Simulation summary

DFT (r2SCAN) run on GaAs, Se_As–Cu_Ga pair, ground-state configuration in each charge state finished: defect relaxation volume in charge state -1 at E_F = E_VBM = -3.7 Å^3, relaxation volume for q = -1, E_F at the CBM = -21.4 Å^3, dE_f/dε_∥ ((001) biaxial strain, tension positive, charge state -1, E_F = E_VBM) = 19 meV/%, rate of change of the formation energy with uniaxial-stress tensile strain along [110], q = -1, Fermi energy at the valence band edge, lowest value over orientations = 7 meV/%, maximum strain derivative of the defect formation energy over orientations, uniaxial tension along [110], charge state -1, Fermi level at the VBM = 12 meV/%
DFT (r2SCAN) run on cubic diamond (C), Al_C–Al_C pair, ground-state configuration in each charge state finished: defect relaxation volume in charge state +1 at E_F = E_VBM = 16.3 Å^3, relaxation volume for q = +1, E_F at the CBM = 17.2 Å^3, min. slope of formation energy vs. (001) biaxial tensile strain across orientational variants of the defect, q = +1, E_F = VBM = -864 meV/%, upper bound over defect orientations of the formation energy change per unit tensile biaxial strain in the (001) plane, charge +1, Fermi level at VBM = -799 meV/%, rate of change of the formation energy with uniaxial-stress tensile strain along [110], q = +1, Fermi energy at the valence band edge, lowest value over orientations = -572 meV/%, maximum strain derivative of the defect formation energy over orientations, uniaxial tension along [110], charge state +1, Fermi level at the VBM = -280 meV/%
DFT (r2SCAN) run on MgO, V_Mg–Ga_Mg pair, ground-state configuration in each charge state (remark: not checked against measurements) finished: defect relaxation volume in charge state -1 at E_F = E_VBM = 0.3 Å^3, relaxation volume for q = -1, E_F at the CBM = -9.5 Å^3, min. slope of formation energy vs. (001) biaxial tensile strain across orientational variants of the defect, q = -1, E_F = VBM = -10 meV/%, upper bound over defect orientations of the formation energy change per unit tensile biaxial strain in the (001) plane, charge -1, Fermi level at VBM = 6 meV/%, rate of change of the formation energy with uniaxial-stress tensile strain along [110], q = -1, Fermi energy at the valence band edge, lowest value over orientations = -5 meV/%, maximum strain derivative of the defect formation energy over orientations, uniaxial tension along [110], charge state -1, Fermi level at the VBM = 11 meV/%
DFT (r2SCAN) run on Zr₂Si (space group I4/mcm), defect formed when C substituted on the Zr site rearranges (remark: a host atom left its site as it relaxed) finished: ΔV_rel, 192-site supercell = -9.1 Å^3, nearest defect atom–Si distance = 1.89 Å, displacement of the C defect atom from its original site = 1.37 Å
hybrid DFT (HSE06) run on rutile SnO₂, Co_Sn defect, ground-state configuration in each charge state (remark: not checked against measurements) finished: defect relaxation volume in charge state -1 at E_F = E_VBM = -3.8 Å^3, relaxation volume for q = -1, E_F at the CBM = -12.6 Å^3
DFT-PBEsol run on α-Fe, Ir_Fe defect (remark: the same calculation in RPBE missed its lab check) finished: relaxation volume = 6.0 Å^3, biaxial strain coefficient of the formation energy, (110) plane, tensile strain positive = -105 meV/%, ∂E_form/∂ε for [100] uniaxial loading with free lateral relaxation, tensile strain positive = -26 meV/%
DFT (r2SCAN) run on wurtzite AlN (space group P63mc), Ca on Al's site next to Zr on Al's site, in its lowest form at each charge (remark: not checked against measurements) finished: relaxation volume in charge state 0 = 20.6 Å^3, strain derivative of the formation energy in charge state 0 under tensile biaxial strain in the (001) plane = -518 meV/%, strain derivative of the defect formation energy under uniaxial tension along [100], charge state 0 = -185 meV/%
DFT (r2SCAN) run on GaP, Si_Ga–Si_Ga pair, ground-state configuration in each charge state (remark: not checked against measurements) finished: relaxation volume in charge state 0 = -5.1 Å^3, min. slope of formation energy vs. (001) biaxial tensile strain across orientational variants of the defect, charge 0 = 11 meV/%, biaxial strain coefficient of the defect formation energy ((001) plane, tensile positive), highest value over all orientations, charge state 0 = 73 meV/%, minimum ∂E_form/∂ε over orientations, uniaxial tension along [110] with lateral relaxation, charge state 0 = -19 meV/%, highest slope of formation energy vs. tensile strain among defect orientations, uniaxial stress along [110], charge 0 = 39 meV/%
hybrid DFT (HSE06) run on ZnO, Znᵢ–Cu_Zn pair, ground-state configuration in each charge state (remark: not checked against measurements) finished: defect relaxation volume in charge state +1 at E_F = E_VBM = 16.2 Å^3, relaxation volume for q = +1, E_F at the CBM = 18.8 Å^3, dE_f/dε_∥ ((001) biaxial strain, tension positive, charge state +1, E_F = E_VBM) = -137 meV/%, rate of change of the formation energy with uniaxial-stress tensile strain along [100], q = +1, Fermi energy at the valence band edge, lowest value over orientations = -44 meV/%, maximum strain derivative of the defect formation energy over orientations, uniaxial tension along [100], charge state +1, Fermi level at the VBM = -28 meV/%
hybrid DFT (HSE06) run on cuprite (Cu₂O), Mg_Cu–Cl_O pair, ground-state configuration in each charge state (remark: not checked against measurements) finished: defect relaxation volume in charge state -1 at E_F = E_VBM = -3.3 Å^3, relaxation volume for q = -1, E_F at the CBM = -7.1 Å^3
hybrid DFT (HSE06) run on GaN, O_N–Fe_Ga pair, ground-state configuration in each charge state (remark: not checked against measurements) finished: defect relaxation volume in charge state +1 at E_F = E_VBM = 1.6 Å^3, relaxation volume for q = +1, E_F at the CBM = 7.7 Å^3, dE_f/dε_∥ ((001) biaxial strain, tension positive, charge state +1, E_F = E_VBM) = -67 meV/%, rate of change of the formation energy with uniaxial-stress tensile strain along [100], q = +1, Fermi energy at the valence band edge, lowest value over orientations = -26 meV/%, maximum strain derivative of the defect formation energy over orientations, uniaxial tension along [100], charge state +1, Fermi level at the VBM = -16 meV/%
DFT (r2SCAN) run on V (space group Im-3m), F bound to a monovacancy, F at a site neighboring 5 V (remark: run without spin, though r2SCAN would give the crystal moments; rough, from a coarse k-mesh) finished: relaxation volume = -0.9 Å^3